Formula; System; Theory; Remark; Core-level In 3d binding-energy shift (relative to its element's mean in the defect-free film) [eV]
a-InGaZnO4 (cooling rate 3 K/ps); "In atom (neighbours O at 2.07, 2.08, 2.14, 2.21, 2.38 and 2.38 Å; nearest metal Zn at 3.07 Å; 2.69 Å from the defect) at interstitial H (charge +1; as a hydroxyl; nearest metals Ga at 2.5 Å, Ga at 2.5 Å, In at 2.7 Å, In at 2.7 Å and In at 3.0 Å)"; r2SCAN ΔSCF; "not checked against measurements; a learned potential made the glass; without the cell's charged background, about 0.2 eV higher per unit of positive charge"; 0.24